optB88-vdW on rev-vdW-DF2 geometries run on Al2O3(0001) (α phase, clean surface), ordered monolayer of the thiol C12H26S (R-SH → RS* + H*, R = dodecyl, H* on a surface anion) (remark: not checked against measurements; a small difference, which magnifies errors) finished: ΔE per added molecule (2.56 → 3.41 molecules/nm², ΔE < 0 favorable) = -2.8 eV, ΔE per added molecule (3.41 → 5.11 molecules/nm², ΔE < 0 favorable) = -2.8 eV
BEEF-vdW on rev-vdW-DF2 geometries run on bare Ru(0001) substrate, ordered monolayer of the thiol C11H22S (R-SH → RS* + ½ H2, R = undec-10-enyl) (remark: not checked against measurements; a small difference, which magnifies errors) finished: ΔE per added molecule (3.97 → 4.54 molecules/nm², ΔE < 0 favorable) = -2.5 eV, ΔE per added molecule (4.54 → 5.29 molecules/nm², ΔE < 0 favorable) = -3.4 eV
rev-vdW-DF2//r2SCAN+rVV10 run on clean copper (111) surface, inhibitor layer of phenylphosphonic acid (bound by PhPO3H2 → PC6H6O3* + ½ H2), 1.48 nm² surface unit cell (remark: r2SCAN+rVV10 missed its lab check on layers' densities and losses) finished: mean reaction energy of the molecules added between 4 and 4.7 per nm² = -0.90 eV, mean reaction energy of the molecules added between 4.7 and 5.4 per nm² = 1.74 eV
optB88-vdW//r2SCAN+rVV10 run on bare TiN(100), inhibitor layer of 1,2-ethanedithiol (bound by ethanedithiol → C2H5S2* + ½ H2), 1.78 nm² cell (remark: r2SCAN+rVV10 missed its lab check on layers' densities and losses) finished: mean reaction energy of the molecules added between 0 and 0.6 per nm² = -1.90 eV, mean reaction energy of the molecules added between 0.6 and 1.1 per nm² = -2.10 eV, mean reaction energy of the molecules added between 1.1 and 1.7 per nm² = -1.98 eV, mean reaction energy of the molecules added between 1.7 and 2.2 per nm² = -2.16 eV, mean reaction energy of the molecules added between 2.2 and 2.8 per nm² = -2.12 eV, mean reaction energy of the molecules added between 2.8 and 3.4 per nm² = -1.62 eV
rev-vdW-DF2 run on pristine m-HfO2(001), ordered monolayer of the alcohol C12H26O (R-OH → RO* + H*, R = dodecyl, H* on a surface anion) (remark: not checked against measurements; a small difference, which magnifies errors; at one density or more, includes a rearrangement of the surface) finished: ΔE per added molecule (2.53 → 3.79 molecules/nm², ΔE < 0 favorable) = -2.9 eV
HSE06-D3(BJ)//r2SCAN+rVV10 run on amorphous SiO2 with 4.1 OH per nm², inhibitor layer of CF3C2H4SH (bound by CF3C2H4SH + OH* → C3H4SF3* + H2O), 1.45 nm² cell (remark: r2SCAN+rVV10 missed its lab check on layers' densities and losses; one patch of a glass that a learned potential made; the full layer is unfavourable at 200 °C and 100 Pa; the slab has a lower form; this layer may not form) finished: mean reaction energy of the molecules added between 2.8 and 3.4 per nm² = 0.52 eV, mean reaction energy of the molecules added between 3.4 and 4.1 per nm² = 0.95 eV
BEEF-vdW on rev-vdW-DF2 geometries run on bare Ta(110) substrate, ordered monolayer of the thiol C6H6S (R-SH → RS* + ½ H2, R = phenyl) (remark: not checked against measurements; a small difference, which magnifies errors) finished: ΔE per added molecule (4.35 → 5.21 molecules/nm², ΔE < 0 favorable) = -0.7 eV
optB88-vdW on rev-vdW-DF2 geometries run on bare Ag(111) substrate, ordered monolayer of the thiol C12H10S (R-SH → RS* + ½ H2, R = biphenyl-4-yl) (remark: not checked against measurements; without the metal adatoms that real thiolates bind; a small difference, which magnifies errors) finished: ΔE per added molecule (3.47 → 3.97 molecules/nm², ΔE < 0 favorable) = -1.4 eV, ΔE per added molecule (3.97 → 4.63 molecules/nm², ΔE < 0 favorable) = -1.4 eV